Calculated properties

| Formula | Space group | Method | Remark | Energy of mixing from MoAl5 and MoCu5 in the R32 structure [meV/atom] |
|---|---|---|---|---|
| Mo-Al-Cu compound MoAl₃Cu₂ | Imm2 | HISS | doubtful: the cell and its end members may not have kept one structure | -198.8 |